Compound	System	Functional	Remark	Relative energy of the final state (zero: separated neutral dangling bond and HF gas molecule) [eV]
Ge dangling-bond defect of the Ge_2O≡Ge type near the interface of GeO2 on Ge(001)	0.9 Å into the Ge from interface 1, total charge 0, reaction: Ge• + HF → Ge-F + H	r2SCAN+rVV10	one path at one site in one model; an end point may not be fully relaxed; the path dips below its end; not checked against measurements	1.08